Calculated properties

| compound | space group | case | theory | remark | result |
|---|---|---|---|---|---|
| Si–C bond-breaking reaction of Si(OH)3-CH2Si(OH)3 (a cluster modeling SiC or SiCO) with OH⁻ in water | - | 3 extra explicit H2O, [etchant] = 1 M, associative pathway | LC-ωPBE-D3(BJ)/SMD//B3LYP-D4 | this method missed its lab check | Gibbs free energy of activation ΔG‡ at 25 °C for the greatest climb from the reactants or any previously reached minimum 111.2 kJ mol⁻¹; log₁₀(k_TST/s⁻¹) per bond (25 °C, [etchant] = 1 M) -6.7 |
| hydroxylated m-HfO2(-111) slab with 2.3 singly coordinated and 2.3 bridge-bonded OH groups per nm² of surface | - | Cl atom (in Cl3Ti; bonded to Ti, and to Hf of the surface; one of 2 alike) of the adsorbed product of the step O-H* + TiCl4 → O-TiCl3* + HCl, at a coverage of 0.76/nm² | PBEsol ΔSCF on r²SCAN+rVV10 geometries | not checked against measurements; the product may have lower forms | ΔEB(Cl 2p3/2) relative to Ti-bonded Cl in TiCl4 gas -2.10 eV |
| Cl substituting for Co at the coincidence interface of Si-terminated CoSi2(111) with N-terminated WC-type TaN(0001) | - | 1 solute per 0.86 nm², 7:12 surface unit cell match, twist angle 10.9°, TaN strain -2.2% and -2.2% | r2SCAN | not checked against measurements; an idealized interface, with no sites tried inside the TaN; a lower structure may exist; the clean interface may be only metastable | impurity segregation energy at the most favourable site with respect to a substitutional lattice site in bulk CoSi2 (negative = exothermic) -1.65 eV |
| amorphous SiO2 surface with OH at an areal density of 4.1 nm⁻² | - | surface O atom (bonded to Si, and to Si of the adsorbate; 0.4 Å below the adsorbate-free surface's top heavy atom) beside the adsorbed product of the step O-H* + SiH2(NEt2)2 → O-SiH2(NEt2)* + HNEt2, at a coverage of 0.69/nm² | PBEsol ΔSCF on r²SCAN+rVV10 geometries | its lab check passed, but had no case like this; one small patch, and a learned potential made the glass; the surface is metastable, as it has a lower form; the product may have lower forms | O 1s binding energy (referenced to the vacuum level of the adsorbate-free surface, calibrated to one measured line) 538.12 eV; O 1s core-level shift with respect to the substrate line -0.04 eV |
| Zn/Hf co-substituted wurtzite AlN with cation-site fractions of 4.17% Zn and 4.17% Hf | - | cell relaxed to zero stress, single Al44Zn2Hf2N48 SQS, all units switched together via the layered hexagonal phase | PBEsol | the same calculation in r2SCAN+rVV10 missed its lab check; real films switch at far lower fields | intrinsic Ec from the steepest slope of the path (forward) 24.2 MV/cm; backward intrinsic coercive field (maximum-slope estimate from the switching path) 24.1 MV/cm |
| amorphous Si2N2O terminated with 1.7 NH2, 3.4 OH and 3.4 NH groups per nm² | - | etch step (*NH)2(*O)Si(OH) + HCl(g) → (*NH)(*O)SiCl(OH) + *NH2 (HCl breaking the Si-N back bond), central Si with r(Si–O) = 1.62, 1.66 Å and r(Si–N) = 1.70, 1.73 Å before reaction, scissile bond 1.73 Å, A_cell = 1.18 nm² | RPBE//r²SCAN+rVV10 | r2SCAN+rVV10 missed its lab check on barriers; a higher saddle may lie on the way; its edge-sharing tetrahedra may be unusually reactive; one patch of a glass that a learned potential made; one site of one small amorphous model; the saddle covers only a later part of the step; the saddle covers only part of the step; the surface is metastable, as it has a lower form | Ea (reverse) 0.40 eV |
| wurtzite-type AlN with yttrium substituted on 16.7% of the cation sites | - | (0001) film, εxx = εyy = -2%, single SQS cell (Al40Y8N48) | r2SCAN | not checked against measurements | longitudinal bulk acoustic wave velocity along the c axis, open circuit 9.55 km s⁻¹ |
| Ni(iPr-dad) adsorbed on Si-terminated NiSi2(111) | - | iPr-dad: 1,4-diisopropyl-1,4-diazabutadiene | r²SCAN+rVV10//rev-vdW-DF2 | the same calculation in rev-vdW-DF2 missed its lab check | reaction energy to form it from solid nickel and gaseous CH4, NH3 and H2 6.44 eV |
| amorphous In-Ga oxide (In:Ga = 1:2) | - | In atom (bonded to 6 O; 2.83 Å from the defect) at interstitial H (charge -1; as a hydroxyl; nearest metals Ga at 2.5 Å, In at 2.6 Å, Ga at 2.6 Å, In at 2.8 Å and Ga at 2.9 Å) | r2SCAN | such values missed their lab check, which had only other elements; a learned potential made the glass; metals trap two of the electrons, and in HSE06 such forms are almost never as stable as charge +1; includes a lasting rearrangement of the glass | ¹¹⁵In NMR quadrupolar coupling parameter C_Q 131 MHz; electric field gradient asymmetry parameter 0.77 |
| Al3Sc(111)/B/Al3Sc(111) contact (L1_2 leads, 8.1 B atoms/nm²) | - | aligned leads with parallel close-packed rows, layers given bottom to top | r2SCAN | an idealized interface; a lower structure may exist | mean Bader charge of the interlayer's B atoms -1.92 e; min. B-Al interatomic distance, d_min 2.03 Å; min. B-Sc interatomic distance, d_min 2.55 Å |
| AlMe3 adsorbed on AlN(0001), with NH2 on three in four of the top Al atoms and NH3 on the rest | - | 1.00 intact molecules per nm² | ωB97M-V//r²SCAN+rVV10 | not checked against measurements; the slab has an unscreened polarization field | E_ads (vs. ½ Al2Me6) -0.69 eV |
| isolated neutral Kr–Cs atom pair | - | pair energy minus the sum of the isolated-atom energies, lowest state found | scalar-relativistic r²SCAN | not checked against measurements | pair interaction energy at an interatomic distance of 3.5 Å 0.088 eV; pair interaction energy at an interatomic distance of 3.75 Å 0.041 eV |
| ZrGa2-type Al2Ti | - | a < b setting | HSE06 | not checked against measurements | ballistic-limit conductance per cross-sectional area, current crossing the (001) plane 0.334 ×10¹⁵ S/m²; ballistic-limit conductance per cross-sectional area, current crossing the (100) plane 0.471 ×10¹⁵ S/m²; ballistic-limit conductance per cross-sectional area, current crossing the (010) plane 0.407 ×10¹⁵ S/m²; ballistic-limit conductance per cross-sectional area, current crossing the (110) plane 0.457 ×10¹⁵ S/m²; ballistic-limit conductance per cross-sectional area, current crossing the (101) plane 0.420 ×10¹⁵ S/m²; ballistic-limit conductance per cross-sectional area, current crossing the (011) plane 0.340 ×10¹⁵ S/m² |
| isolated neutral Be–Cr atom pair | - | lowest-energy spin-unrestricted solution found | scalar-relativistic r²SCAN | - | ⟨S²⟩ value at R = 0.7 Å 1.00; ⟨S²⟩ value at R = 0.8 Å 1.00; ⟨S²⟩ value at R = 0.9 Å 1.00; ⟨S²⟩ value at R = 1 Å 2.09; ⟨S²⟩ value at R = 1.1 Å 2.21; ⟨S²⟩ value at R = 1.2 Å 2.14 |
| (Mg, Ta) co-doped layered hexagonal AlN with 25% Mg and 12.5% Ta on the cation sites, layers held flat | - | εxx = εyy = -2% referred to the wurtzite phase's (0001) plane, one SQS realization, Al30Mg12Ta6N48 | HSE06 on r²SCAN+rVV10 geometries | not checked against measurements | energy above the wurtzite film 373.6 meV per formula unit |
| isolated neutral Ar–Se atom pair | - | putative electronic ground state | scalar-relativistic r²SCAN | - | HOMO level at 1.1 Å separation -4.18 eV; HOMO level at 1.2 Å separation -4.36 eV; HOMO level at 1.3 Å separation -4.55 eV; HOMO level at 1.4 Å separation -4.74 eV; HOMO level at 1.5 Å separation -4.92 eV; HOMO level at 1.6 Å separation -5.07 eV |
| 4-layer MoS2 system with the bottom-to-top layer order AbA, CaC, AbA, BcB | - | site order: bottom to top, uppercase = anion | optB86b-vdW | not checked against measurements | site-averaged electrostatic potential difference φ_2 − φ_1 (layers indexed bottom to top) 65.5 mV; site-averaged electrostatic potential difference φ_3 − φ_2 (layers indexed bottom to top) -58.4 mV; site-averaged electrostatic potential difference φ_4 − φ_3 (layers indexed bottom to top) -66.7 mV |
| lone lithium adatom on suspended monolayer 1H-TaS2 with a tantalum monovacancy | - | - | rev-vdW-DF2 | the same calculation in r2SCAN+rVV10 missed its lab check | Eb at the lowest-energy site, relative to the free atom (positive = bound) 4.03 eV; transition-state energy relative to the isolated atom, for passage through the sheet -3.42 eV; energy relative to bulk Li at its deepest site -2.46 eV; saddle-point energy for Li permeation through the sheet, relative to bulk Li -1.86 eV; energy of the most strongly bound site measured from the adatom state on the pristine sheet -0.44 eV; energy difference between the penetration transition state and an adatom on the pristine sheet, positive if the transition state is higher 0.17 eV |
| anatase TiO2 | I41/amd | N on O's site next to interstitial H, charge 0, Cs symmetry | PBEsol at r²SCAN's lattice | - | H···A distance (A = nearest acceptor faced by the defect H, here O) 2.181 Å; d(N–H) at the defect 1.040 Å |
| gas-phase dissociative ionization e⁻ + Hdmap → (CH3)2NCH2C(CH3)OH⁺ (rearranged) + H + 2 e⁻ | - | parent molecule: 1-dimethylamino-2-propanol | r²SCAN-D4//ωB97X-D3(BJ) | - | thermochemical threshold Eth(0 K) 8.66 eV |
| Ir(111)-(2×2) with 0.25 ML of O in fcc sites | - | Cl atom (in CH3Cl2Si; bonded to Si) of reacted SiMeCl3 (split into CH3Cl2Si (on Ir and O) and Cl (on Ir)), at a coverage of 0.98/nm² | PBEsol ΔSCF on r²SCAN+rVV10 geometries | not checked against measurements; other products may be lower | core-level Cl 2p3/2 binding-energy shift (relative to Cl bonded to Si in gaseous SiMeCl3, after adding the adsorbate-free surface's work function) -1.18 eV |
| doubly H-occupied O vacancy in amorphous indium gallium oxide (In/Ga = 1/1) | - | - | r2SCAN | a learned potential made the glass; not checked against measurements; the RPA puts such levels lower in energy | site-to-site standard deviation of the +2/0 thermodynamic transition level 0.20 eV; σ of ε(+2/0) over sites, after any downhill hop at each charge 0.25 eV |
| Cu | #225 | diffusion of interstitial chlorine, at the top of the highest barrier on the 3D diffusion pathway, 4 Cu neighboring Cl | r2SCAN | - | lower local-mode energy ħω_⊥ of chlorine transverse to the path (frozen host) 45 meV; upper local-mode energy ħω_⊥ of chlorine transverse to the path (frozen host) 45 meV |
| amorphous InGaZnO4 of low density (4.75 g/cm³) | - | O atom (bonded to 1 In and 2 Ga at 1.84 to 2.28 Å), defect-free, quenched sample 2 | HSE06 on r²SCAN geometries | such values missed their lab check; a learned potential made the glass | ¹⁷O C_Q 4.58 MHz |
| an isolated pair of neutral Bi atoms | - | lowest electronic state found, head-on collision, by centre-of-mass energy | scalar-relativistic PBE0 | not checked against measurements; lacks spin-orbit coupling, which matters here | closest-approach distance at 1 eV 2.143 Å; closest-approach distance at 3 eV 2.056 Å; closest-approach distance at 10 eV 1.877 Å; closest-approach distance at 30 eV 1.644 Å; closest-approach distance at 100 eV 1.356 Å |
| SrMg2Pd | #63 | relaxed using the r2SCAN functional, a the shortest axis and b the longest | HSE06 | - | average carrier speed at the Fermi level 7.41 ×10⁵ m/s |
| *CHCHCCHCHC → *CCHCHCCHC + *H over Ru(10-11) | - | - | harmonic transition-state theory on RPBE//rev-vdW-DF2 | - | log10 k_fwd (s⁻¹) at 200 °C 9.3; log10 k_fwd (s⁻¹) at 300 °C 10.0; log10 k_fwd (s⁻¹) at 400 °C 10.5; log10(k_rev/s⁻¹) at 300 °C, per site at unit coverages 4.9 |
| NbNiAs | #62 | r2SCAN-optimized geometry with lattice parameters b < a < c | r2SCAN | - | ballistic-limit conductance per cross-sectional area, current crossing the (111) plane 0.154 ×10¹⁵ S/m² |
| polar orthorhombic ZrO2 (space group 29) with a cation-site Sn fraction of 18.8% | - | fully relaxed, single Zr26Sn6O64 SQS | HSE06 | not checked against measurements | ε∞ (mean) 4.54 |
| Sc3OsC4 | #12 | r2SCAN-optimized geometry with lattice parameters b < c < a | r²SCAN with spin–orbit coupling | - | constant-mean-free-path ρλ (harmonic mean over the three principal axes) 32.0 ×10⁻¹⁶ Ω m² |
| hydrogenated amorphous silicon, with 10% H (modelled as H12Si108) | - | reaction Si-Si + NH3 → Si-NH2 + H-Si of one molecule with one Si-Si bond, mean over 3 typical bonds | PBE0-D3(BJ) on r²SCAN+rVV10 geometries | barely checked against measurements; a learned potential made the glass; probably about 0.2 eV too low, to judge by coupled cluster on molecules; many such bonds gave no path; at some sites a higher saddle may lie on the way; at some sites it includes the molecule's move from another atom, where it may react more easily | E_act with respect to the molecule's most favorable state next to the bond 2.59 eV |
| ZnTe | F-43m | Cu on Zn's site at the intrinsic stacking fault on (111), charge -1 | r2SCAN | not checked against measurements | dopant segregation energy at the site closest to the fault plane, taken from the side of the polar fault with the lower dopant energy, negative values meaning segregation is favored 0.032 eV; minimum segregation energy over sites near the planar fault, for the side of the polar fault on which the defect has the lower energy, negative if bound to the fault 0.015 eV |